1T-ZrS2 [P-3m1] by r2SCAN+D4 => E_form -1.80 eV atom⁻¹ [experimental value: formation enthalpy -577.4 kJ/mol (hexagonal, 298 K)]
WV [Fd-3m, No. 227] by r2SCAN => E_form -0.08 eV atom⁻¹
Rh2CaP [Cmcm, No. 63] by r2SCAN => E_form -0.95 eV atom⁻¹
Ga2CuCo [Fm-3m, No. 225] by r2SCAN => E_form -0.04 eV atom⁻¹